First-principles data

KPrO2 (space group R-3m) by HISS => calculated band gap 0.00 eV
rock-salt GaN (space group Fm3̄m) by HSE06 => calculated band gap 1.88 eV [lab value: GaN (phase not stated): band gap 3.4 eV (direct, approximate)]
CoPt₅ (space group P6̄2m), (101̄0)-oriented surface, 12.3 Å film by r2SCAN => largest spin moment on one atom 2.377 μB
LaRhGe2 (space group Cmcm), neutral La vacancy, 32-atom cell by HSE06 => density of states within about 0.4 eV of the Fermi level 0.422 states/eV per atom
MgZn₂S₃ (space group P31m), As on the S site (As_{S}) (next to 4 Zn), 1 in 18 by LDA (remark: doubtful: it includes the strain energy of another functional's geometry) => substitution energy 2.98 eV
SrNiAl₂ (space group R3m), (112̄0)-oriented surface, 6.3 Å film by r²SCAN+rVV10 => work function 3.33 eV
BeP₂ (space group C2/c), (001)-oriented surface, 3.7 Å film by r2SCAN (remark: doubtful) => work function 4.16 eV
MnFe₆Al₅ (space group Cmmm), (010)-oriented surface, 18.0 Å film by BLYP => work function 4.05 eV